formula & space group & case & method & remark & work function φ [eV] \\
\hline
NbWS3Se & - & neutral Se-on-S antisite (site 2 of 3) in a sheet, 36-atom cell & r²SCAN & doubtful & 5.94 \\
InSb₂Se & R3m, rhombohedral & 2D form, 1L & rVV10 & doubtful & 5.51 \\
V3C & Pmmn & (100) surface, 10.4 Å film & r²SCAN & - & 4.70 \\
GaCoMnNb(110) slab & F-43m, cubic & 6.2 Å slab & HISS & doubtful & 4.56 \\